transition-state theory on rev-vdW-DF2//r2SCAN+rVV10 gives the ligand transfer F* + B(CH3)3 → CH3* + BF(CH3)2, which hands CH3 to a top Hf atom (originally bonded to 6 F) on amorphous-phase HfF₄ (1.39 nm^2 surface supercell) (remark: r2SCAN+rVV10 missed its lab check on barriers; a lower path may exist; one site of one small amorphous model; the products lie above the transition state) a base-10 logarithm of the forward rate per unoccupied site in s⁻¹, from the gas at 1 Torr, 150 °C of -6.0, a base-10 logarithm of the forward rate per unoccupied site in s⁻¹, from the gas at 1 Torr, 250 °C of -5.0, a base-10 logarithm of the forward rate per unoccupied site in s⁻¹, from the gas at 1 Torr, 350 °C of -4.3, a common logarithm of the elementary-step rate constant in s⁻¹ at 150 °C, referenced to the adsorbed state of 2.2, a common logarithm of the elementary-step rate constant in s⁻¹ at 250 °C, referenced to the adsorbed state of 3.8 and a common logarithm of the elementary-step rate constant in s⁻¹ at 350 °C, referenced to the adsorbed state of 4.9.
PBEsol ΔSCF on r2SCAN+rVV10 geometries gives an O atom (in MoO2; bonded to Mo) of the adsorbed product of the step MoO2Cl* → MoO2* + Cl* (earlier: MoO2Cl2 dissociates at its bond to Cl) on clean Ge(100)-p(2×2) surface with asymmetric dimers (coverage = 0.78/nm2) (remark: not checked against measurements; the product may have lower forms; less sure, as electrons probably drifted into a level that the hole pulls down) an O 1s core-electron binding energy shift (ΔCEBE) relative to O bound to Mo in an isolated MoO₂Cl₂ molecule of -3.49 eV.
HSE06 on r2SCAN geometries predicts that an O atom (bonded to 2 In and 1 Ga; 2.72 Å from the defect) at interstitial H (charge -1; as a hydroxyl; nearest metals Ga at 2.3 Å, In at 2.6 Å, In at 2.8 Å, Ga at 3.0 Å and In at 3.3 Å) in In-Ga-O in the amorphous phase (In:Ga at. ratio 3:1) (remark: such values missed their lab check; a learned potential made the glass; the structure isn't a minimum in HSE06; it may ionize in a larger cell; metals trap two of the electrons, and in HSE06 such forms are almost never as stable as charge +1; includes a lasting rearrangement of the glass) has a nuclear quadrupole coupling constant C_Q of ¹⁷O of 5.13 MHz.
ωB97X-D3(BJ) gives the transition state of the gas-phase protolysis Al(CH3CH(CH3)O)(CH3)2 + CH3OH → Al(CH3CH(CH3)O)(CH3O)(CH3) + CH4 (on the singlet potential energy surface) a length of the breaking Al–C bond of 2.12 Å, a Mayer bond order of the breaking Al–C bond of 0.67, a length of the breaking H–O bond of 1.20 Å, a Mayer bond order of the breaking H–O bond of 0.45, a length of the forming Al–O bond of 1.86 Å and a Mayer bond order between the bond-forming Al and O atoms of 0.65.
DFT (r2SCAN) gives a self-supporting film (orientation (111), thickness 0.39 nm) of cubic HfN (hafnium nitride) (Fm-3m, no. 225) (3 atomic planes, top and bottom surfaces terminated by hafnium) (remark: not checked against measurements; magnetic here, unlike the bulk, perhaps spuriously) a formation energy per atom relative to the bulk compound at 0 K (chemical potential of excess atoms taken from hafnium metal) of 0.743 eV per atom and an excess energy normalised by nominal surface area (T = 0 K, extra atoms referred to hafnium metal) of 2.03 J/m2.
r2SCAN+rVV10 predicts that the band of the antisymmetric N-C stretch of CH3 bonded to N (mixed with the rock of CH3 bonded to N; one mode per cell) at the reacting site before the step NMe2* + H* → HNMe2 (earlier: HNMe2 dissociates at a bond to H) on clean Ru(0001) (supercell cross-section 1.0 nm²) (remark: such values missed their lab check in r2SCAN+rVV10) has a vibrational frequency in the harmonic approximation of 1135 cm^-1.
G0W0@ωB97X-D3(BJ)//ωB97X-D3(BJ) predicts that gaseous B2Br4 (name: diboron tetrabromide) (remark: not checked against measurements) has a binding energy of occupied level 9, counted from the highest, with levels of like energy grouped of 24.5 eV and a binding energy of occupied level 10, counted from the highest, with levels of like energy grouped of 25.3 eV.
r2SCAN+rVV10 predicts that the surface formed by adsorbing HBr on bare Cu₂O(111) at an areal density of 0.8 nm⁻² (1.24 nm^2 surface supercell) (remark: a rebuilt layer, which a real surface needn't reach; its electronic state is in doubt) has a Q_Bader (mean, before modification) of surface O that ends up bonded to 1 added H of -1.08 e, a post-modification mean Bader charge of surface O bound to 1 added H of -1.14 e, a mean d(O–Cu) of intact back bonds, pre-modification, surface O receiving 1 added H of 1.796 Å and a mean bond distance from surface O carrying 1 added H to its back-bonded Cu neighbours, intact bonds, after modification of 1.907 Å.
r2SCAN + T-matrix and Boltzmann transport predicts that Ba_Si in Si-I (charge state +1, 1 unpaired electron, off-center Ba, free-carrier scattering neglected) (remark: this method missed its lab check on dopants that give free carriers; leaves out scattering by the defect's spin or reorientation; rough, as an atom is too loosely held to be harmonic) has a phononic thermal conductivity at 300 K with 1 × 10¹⁷ defects per cubic centimeter of 162 W/m·K, a 300 K lattice thermal conductivity at a defect density of 1E18 cm-3 of 149 W/m·K, a 300 K lattice thermal conductivity at a defect density of 1E19 cm-3 of 104 W/m·K and a κ_L at 300 K with 1 × 10²⁰ defects/cm³ of 37.3 W/m·K.
r2SCAN + one-dimensional multiphonon theory with HSE06 coupling predicts that W on Hf's site next to interstitial H in HfZrO4 (Pc) (net spin 1 μB at charge +2 and 2 μB at charge +1, in a metastable form at charge +1) (remark: the pair isn't bound at some charges; from an extrapolated curve; other routes probably dominate; such values missed their lab check badly, and real capture can be far faster) has an electron capture cross-section σ_n at 300 K via direct multiphonon emission, defect charge q = +2 before capture of 2.9e-17 cm².
G0W0@ωB97X-D3(BJ)//ωB97X-D3(BJ) predicts that gaseous CHF3 (name: trifluoromethane) has a binding energy of occupied level 1, counted from the highest, with levels of like energy grouped of 15.0 eV, a binding energy of occupied level 2, counted from the highest, with levels of like energy grouped of 15.6 eV, a binding energy of occupied level 3, counted from the highest, with levels of like energy grouped of 16.2 eV and a binding energy of occupied level 4, counted from the highest, with levels of like energy grouped of 17.3 eV.
HISS + one-dimensional multiphonon theory with HSE06 coupling predicts that the Mg_Al-V_Al associate in w-AlN (spin-polarized, total moment 2 μB at charge state 0 and 3 μB at charge state -1) (remark: the spin is unsure; may be a broken-symmetry spin state; the carrier changes its orbital on the way; other routes probably dominate; such values missed their lab check badly, and real capture can be far faster) has a direct NMP hole capture cross section, 300 K, charge state -1 of 1.3e-17 cm².
rev-vdW-DF2 gives the reaction Ir(CH2CHCHCH)(Cp)* → Ir(Cp)* + CH2CHCHCH* on Ir(100) an Ir–C distance in the transition state, breaking bond of 2.84 Å, a ν‡ (magnitude of the imaginary frequency, fixed slab) of 57 cm^-1, a total net Bader charge of the adsorbed species in the TS geometry of 0.10 e and a ZPE correction to the forward barrier of -0.04 eV.
HSE06-D3(BJ)//r2SCAN+rVV10 gives the etch step *Ga + *NH + HF(g) + H2O(g) → *Ga-F + *NH-H + H2O(g) (HF splitting its H-F bond over Ga and NH, with H2O as the proton's relay) on (OH + H)/GaN(10-10) (1 OH per top Ga site, 1 H per top N site) (supercell cross-section 0.99 nm²) (remark: not checked against measurements; a higher saddle may lie on the way; other bonds change too; the saddle may be that of another motion) a forward barrier from the adsorbed state of 1.07 eV, an E_TS (relative to separated reactants) of -0.16 eV and a ΔE‡_rev (from an intermediate) of 1.36 eV.
RPBE//r2SCAN+rVV10 gives the etch reaction CuCl(s) + H(Me2amd)(g) → Cu(Me2amd)(g) + HCl(g) (Me2amd = N,N'-dimethylacetamidinate) of bulk CuCl (F-43m) (remark: only r2SCAN+rVV10 has a lab check's verdict) a ΔE_rxn per atom removed (overall reaction) of 2.38 eV.
hybrid DFT (HSE06) gives F_Te in zinc-blende CdTe (F-43m, no. 216) (spin-polarized, total moment 1 μB at charge state 0 and 0 μB at charge state -1) (remark: one charge is never the lowest (negative U); it has rearranged away from the named sites) an acceptor ionization energy (-1/0) of 0.97 eV and a transition level ε(-1/0) measured down from the CBM of 0.54 eV.
rev-vdW-DF2 predicts that Mo(C₆H₆)₂* → Mo(C₆H₆)* + C₆H₆* on Mo(321) precovered with 10.8 H atoms/nm² (cell cross-section 1.67 nm^2) (remark: this method missed its lab check on clean surfaces' barriers; no saddle, and the path may rise further) has a maximum energy along the proposed reaction path, relative to the gas-phase reactant of -3.01 eV.
transition-state theory on HSE06-D3(BJ)//r2SCAN+rVV10 with a ωB97M-V cluster correction gives the etch step (*O)3Si(OSi(CH3)3) + H2O(g) → (*O)3Si(OH) + Si(CH3)3(OH)(g) (H2O replacing OSi(CH3)3) on amorphous SiO₂ surface with OSiMe3 and OH coverages of 2.1 and 2.1 nm⁻², respectively (four-coordinate Si site, Si-O = 1.59/1.61/1.65/1.65 Å in the initial state, 1.59 Å bond dissociates, 1.45 nm² periodic cell) (remark: r2SCAN+rVV10 missed its lab check on barriers; one patch of a glass that a learned potential made; one site of one small amorphous model) a log10 of the forward rate per vacant site (s⁻¹) from the gas at a reactant partial pressure of 1 Torr and 25 °C of -14.2, a log10 of the forward rate per vacant site (s⁻¹) from the gas at a reactant partial pressure of 1 Torr and 250 °C of -7.3, a log10 of the forward rate per vacant site (s⁻¹) from the gas at a reactant partial pressure of 1 Torr and 600 °C of -3.5, a decadic logarithm of the barrier-crossing rate constant in s⁻¹ from the adsorbed state at 25 °C of -8.7, a decadic logarithm of the barrier-crossing rate constant in s⁻¹ from the adsorbed state at 250 °C of -0.1 and a decadic logarithm of the barrier-crossing rate constant in s⁻¹ from the adsorbed state at 600 °C of 4.5.
HSE06 ΔSCF on r2SCAN geometries gives a Ga atom (neighbours O at 1.83, 1.85, 1.85 and 1.87 Å; nearest metal Ga at 3.02 Å; 2.35 Å from the defect) at interstitial H (charge +1; as a hydroxyl; nearest metals Ga at 2.4 Å, Zn at 2.5 Å, Ga at 3.2 Å, Ga at 3.3 Å and In at 3.4 Å) in amorphous InGaZnO₄ generated with a cooling rate of 270 K/ps (remark: not checked against measurements; a learned potential made the glass; without the cell's charged background, about 0.2 eV higher per unit of positive charge) a Ga 2p core-level shift (CLS) from the mean Ga binding energy in the pristine film of 0.44 eV.
r2SCAN+rVV10 with HSE06 band edges gives Bi_Se in antimonselite (Sb₂Se₃) (at the 4c position, 3 × Sb at ⟨d⟩ = 2.87 Å, Δμ = 0 for every species exchanged, relative to its elemental phase) (remark: a lower state may be missing; not checked against measurements) an E_form (E_F at midgap) of 1.21 eV and a stable charge state q at midgap E_F of 1 e.
ωB97M-V on a saddle from the learned potential OrbMol-v2 gives the gas-phase oxidative addition TaHCp2 + SiH4 → TaH2(SiH3)Cp2 (remark: not checked against measurements; DFT didn't confirm this saddle; strong spin-orbit coupling is left out) a ZPE-uncorrected energy of TS 2 of 2 relative to separated reactants, triplet path of 81.2 kJ/mol.
DFT (r2SCAN) gives an O atom (bonded to 3 Ga; 3.49 Å from the defect) at an O vacancy (charge 0; the missing O was bonded to 3 Ga; nearest metals Ga at 1.4 Å, Ga at 1.8 Å, Ga at 2.2 Å, Ga at 2.8 Å and Ga at 3.0 Å) in Ga₂O₃ (amorphous) (remark: not checked against measurements; a learned potential made the glass; with the core hole its sign may differ) an initial-state oxygen 1s core-electron binding energy minus its mean value in the film without defects of -0.26 eV and a ΔE_B(O 1s, initial state) with respect to the same site in the defect-free cell of -0.10 eV.
PBEsol ΔSCF on r2SCAN+rVV10 geometries predicts that a C atom (bonded to 3 H and O; C-O 1.40 Å) of intact adsorbed Al(OMe)3 on clean Cu(111) (coverage = 1.14/nm2) (remark: its lab check passed, but had no case like this) has a C 1s core-level binding energy (CLBE, Fermi-level reference, aligned to one measured peak) of 285.63 eV.
rev-vdW-DF2//r2SCAN+rVV10 gives the ligand transfer F* + Al(C2H5)3 → C2H5* + AlF(C2H5)2, which hands C2H5 to a top Ga atom (originally bonded to 5 F) on fivefold site of GaF₃(01-12) (2.01 nm^2 surface supercell) (remark: not checked against measurements) an energy of the most strongly bound state found relative to the separated reactants of -3.19 eV and an E(separated products) − E(most strongly bound state found) of 2.39 eV.
r2SCAN on r2SCAN+rVV10 geometries predicts that reacted Cl2 (split into 2 × Cl (on Si)) on bare β-Si3N4(0001) (coverage 0.67 per nm²) (remark: the surface is metastable, as it has a lower form; other products may be lower) has a change in vacuum level on adsorption (after minus before) of 0.23 eV.
LAK on r2SCAN geometries gives a Zn atom (bonded to 4 O at 1.93 to 2.10 Å) in Ga-Zn-O in the amorphous phase (Ga:Zn at. ratio 1:5) (defect-free, melt-quenched sample 4) (remark: such values missed their lab check; a learned potential made the glass) a ⁶⁷Zn quadrupolar coupling constant C_Q of 11.7 MHz.
DFT (r2SCAN) gives a Ga atom (bonded to 4 O; 2.37 Å from the defect) at interstitial H (charge -1; as a hydroxyl; nearest metals Ga at 2.4 Å, Ga at 2.5 Å, Ga at 2.5 Å, In at 2.9 Å and Ga at 3.2 Å) in In-Ga-O in the amorphous phase (In:Ga at. ratio 1:2) (remark: such values missed their lab check; a learned potential made the glass; metals trap two of the electrons, and in HSE06 such forms are almost never as stable as charge +1) a ⁷¹Ga quadrupole coupling C_Q (eQV_zz/h) of 21.2 MHz and an electric-field-gradient (EFG) asymmetry η of 0.52.
hybrid DFT (HSE06) gives Ir_Al in monoclinic ScAl₇N₈ (scandium aluminum nitride) (Cm, no. 8) (chemically ordered alloy, 2a site, 4 N neighbors, mean bond length 1.91 Å) (remark: spin-orbit coupling matters here, and is left out; less sure for a partly filled d or f shell; a charge may not be stable; the host's gap may be too narrow) a transition level ε(-4/-3) measured from the VBM of 5.19 eV and a transition level ε(-4/-3) measured down from the CBM of 0.16 eV.
DFT (r2SCAN) predicts that the Si_Hf-Cuᵢ associate in baddeleyite-type HfO₂ (charge +2, C1 symmetry, atom: the defect's Si, with 5 O and 1 Cu as neighbours) has an Einstein frequency along the stiffest axis (all other atoms fixed) of 589 cm^-1, an Einstein-oscillator wavenumber ν̃_E for one atom vibrating along its second-stiffest axis in an otherwise rigid lattice of 535 cm^-1 and a single-atom vibrational frequency in the softest direction with all other atoms frozen of 433 cm^-1.
DFT (r2SCAN) gives a Zn atom (bonded to 4 O; 2.60 Å from the defect) at an O vacancy holding one H (charge -1; as H on metal; the missing O was bonded to 1 In, 1 Ga and 2 Zn; nearest metals Zn at 1.6 Å, Zn at 1.8 Å, Ga at 2.2 Å, In at 2.3 Å and Zn at 2.6 Å) in amorphous InGaZnO_x (In/Ga/Zn molar ratio 1/3/6) (remark: such values missed their lab check; a learned potential made the glass; it may ionize in a larger cell; metals trap two of the electrons, and in HSE06 such forms are almost never as stable as charge +1) a ⁶⁷Zn quadrupolar coupling constant C_Q of 18.2 MHz and an electric-field-gradient (EFG) asymmetry η of 0.57.
DFT (r2SCAN) predicts that a gallium dangling bond back-bonded to three arsenic atoms near the interface of HfO₂ with the (110) surface of GaAs (1.0 Å into the GaAs from interface 1, the upper (110) face of GaAs against HfO2, total charge 0, reaction: Ga-H → bare Ga + H in a nearby bond) (remark: one path at one site in one model; the bonds that change differ from those named; not checked against measurements) has a forward activation energy of 1.71 eV, a reverse reaction barrier of 0.53 eV and a ΔE = E_final − E_initial of 1.18 eV.
r2SCAN+rVV10 predicts that substitutional Sb on an Si site at the coincidence interface between Pnma NiSi(010) and bilayer graphene (Si-site substitution (most open site), one solute atom every 1.13 nm², 4:21 lattice match of surface cells, rotated 12.6°, graphene under 2.4% and 1% strain) (remark: not checked against measurements; an idealized interface, with no sites tried inside the graphene) has a solute binding energy relative to a substitutional site in bulk NiSi, negative if bound of -2.20 eV.